Simulation summary

[PET-OMAD-S (machine-learned potential)] Bi4SeS2 (C2/m) (remark: doubtful: it includes the strain energy of another functional's geometry): energy of mixing from Bi4Se3 and Bi4S3 in the R-3m structure = 9.565 meV/atom
[PET-OMAD-S (machine-learned potential)] ordered Bi4Se2.5S0.5 (C2/m) (remark: doubtful: it includes the strain energy of another functional's geometry): energy of mixing from Bi4Se3 and Bi4S3 in the R-3m structure = -1.079 meV/atom